Computed values

Q: What does HSE06 at r2SCAN's lattice give for a pair made of N replacing O and S replacing O in monoclinic Ga2O3 (C1-symmetric defect at the 3-fold O site, q = +3)?
A: The bond length N-S (at the defect, 80-site cell, one k-point) is 1.621 Å.